According to r2SCAN ΔSCF on r2SCAN+rVV10 geometries, a surface Hf atom (bonded to 6 O, and to N of the adsorbate; 1.8 Å below the adsorbate-free surface's top heavy atom) beside intact adsorbed HNEtMe on monoclinic HfO2(-111) hydroxylated to 2.3 bridged and 2.3 terminal OH groups/nm² (coverage 0.76 per nm²) (remark: its lab check passed, but had no case like this; less sure for a transition metal in a compound) has a Hf 4f7/2 core-level shift with respect to the substrate line of 0.14 eV, an initial-state contribution to the Hf 4f7/2 core-level shift relative to the substrate peak of 0.11 eV and a Hf 4f7/2 core-level shift from the substrate line (final-state part only) of 0.03 eV.
According to r2SCAN+rVV10, the band of the free O-H stretch of hydrogen-bonded OH2 bonded to La (one mode per cell) at the reacting site after the step La-O-H* + Hf(NMe2)4 → La-O-Hf(NMe2)3* + HNMe2 (earlier: LaCp3 binds at O-H and loses Cp as CpH, then H2O replaces the grafted group's Cp with OH, releasing CpH (twice)) on Q³ α-cristobalite SiO2(101) surface (4.9 SiOH nm⁻²) (1.6 nm² cell) (remark: such values missed their lab check in r2SCAN+rVV10; other bonds also changed, which the equation doesn't show; the product may have lower forms) has an ω_harm of 3842 1/cm and an ω_harm (D in place of H) of 2799 1/cm.